Computed values

At the a mean-field microkinetic model on optB88-vdW//rev-vdW-DF2 (worse than guessing on published processes) level, thermal ALD of Ru on Ru(0001) from Ru(acac)3, then Al(CH3)3 (doses: 10 Pa for 2 s then 100 Pa for 10 s, with 5 s purges, acac: acetylacetonate) (remark: this model missed its lab check; the model has no sink for the precursor's carbon, so any that stays limits growth; no growth of Ru, with solid C favoured; that may be false, as this functional puts deposition too far uphill; the co-reactant alone keeps depositing its own metal) shows a net Ru growth per cycle (300 °C) of 0.00 atoms/nm².